DFT results

* a-SiO2 (4.1 OH/nm²), reaction [C2H3O2]* + Mo(C6H6)2 → [C2H3O2]Mo(C6H6)* + C6H6 at a full inhibitor layer of acetic acid (bound by AcOH + OH* → C2H3O2* + H2O; 3.4 per nm²), A = 1.45 nm² per cell: HSE06-D3(BJ)//r²SCAN+rVV10 (remark: not checked against measurements; a structure isn't fully relaxed; from a constrained structure, not a true saddle; one patch of a glass that a learned potential made; the slab has a lower form) ΔE‡ relative to the separated reactants 1.48 eV